We ran r2SCAN on an O atom (bonded to 1 In and 3 Zn; to 1 In and 2 Zn without the defect; 2.89 Å from the defect) at interstitial H (charge -1; as a hydroxyl; nearest metals Zn at 2.2 Å, Zn at 2.4 Å, In at 2.8 Å, Ga at 2.9 Å and Zn at 3.1 Å) in amorphous InGaZnO4 (remark: such values missed their lab check; a learned potential made the glass; metals trap two of the electrons, and in HSE06 such forms are almost never as stable as charge +1; includes a lasting rearrangement of the glass; the sign means little, as η is near 1) and found that its ¹⁷O quadrupolar coupling constant C_Q is 2.34 MHz and its EFG tensor asymmetry is 0.94.